Computed values

r²SCAN gives the (001) face of KCa(NH<sub>2</sub>)<sub>3</sub> (P2<sub>1</sub>/c) (terminated by H over NH (out of NH<sub>3</sub>), 2 H (out of NH<sub>3</sub>), N and K, from the bulk band edges) an EA of 1.65 eV. HSE06 gives the (001) face of In<sub>2</sub>SiF<sub>6</sub> (Fmmm) (terminated by In over 2 F, from the bulk band edges) an EA of 2.48 eV. r²SCAN gives the (10-10) face of wurtzite GaAs (terminated by GaAs over GaAs, from the bulk band edges) an EA of 4.07 eV. Experiment gives GaAs (cubic, F-43m) an electron affinity of 4.07 eV. HSE06 predicts that the (100) face of BiCuMgS<sub>3</sub> (P2<sub>1</sub>/m) (terminated by S over Mg, from the bulk band edges) has an EA of 3.87 eV. r²SCAN gives the (110) face of Bi<sub>2</sub>P<sub>4</sub>O<sub>13</sub> (C2/c) (terminated by 2 O over Bi<sub>2</sub>O<sub>4</sub>, from the bulk band edges) an EA of 2.67 eV. r²SCAN gives the (100) face of Sr<sub>2</sub>ZnGe<sub>2</sub>O<sub>7</sub> (P-42<sub>1</sub>m) (terminated by a half-occupied layer of ZnO over O, from the bulk band edges) an EA of 2.69 eV. r²SCAN gives the (116) face of La<sub>2</sub>MoO<sub>6</sub> (I4<sub>1</sub>/acd) (terminated by O over 2 O, from the bulk band edges) an EA of 3.42 eV. HSE06 gives the (111) face of Li<sub>4</sub>PbO<sub>4</sub> (Cmcm) (terminated by O over 3 Li, from the bulk band edges) an EA of 3.96 eV. HSE06 predicts that the (0001) face of BaMnIrO<sub>6</sub> (P312) (terminated by a half-occupied layer of Ba over 3 O, from the bulk band edges) has an EA of 2.25 eV. HSE06 predicts that the (100) face of CsNdP<sub>4</sub>O<sub>12</sub> (P2<sub>1</sub>) (terminated by O over O and P, from the bulk band edges) (remark: 4f levels left out) has an EA of 2.17 eV. HSE06 gives the (01-1) face of Cu<sub>2</sub>InAlSe<sub>3</sub>S (P1) (terminated by Se over In, from the bulk band edges) an EA of 4.26 eV. r²SCAN+U gives the (100) face of double perovskite Ba<sub>2</sub>NiMoO<sub>6</sub> (terminated by NiMoO<sub>4</sub> over O, from the bulk band edges) an EA of 4.18 eV. r²SCAN gives the (100) face of rutile-type PdF<sub>2</sub> (terminated by F over Pd, from the bulk band edges) an EA of 5.73 eV. HSE06 gives the (11-1) face of Ca<sub>2</sub>NbMoO<sub>6</sub> (C2/m) (terminated by O over NbMoO<sub>2</sub>, from the bulk band edges) an EA of 2.29 eV. r²SCAN+rVV10 gives the (110) face of MgHg<sub>2</sub>CdSe<sub>4</sub> (I-42m) (terminated by Hg<sub>2</sub>Se<sub>2</sub> over MgCdSe<sub>2</sub>, from the bulk band edges) an EA of 5.42 eV. r²SCAN predicts that the (01-12) face of YScO<sub>3</sub> (R-3) (terminated by O over O and Y, from the bulk band edges) has an EA of 0.39 eV.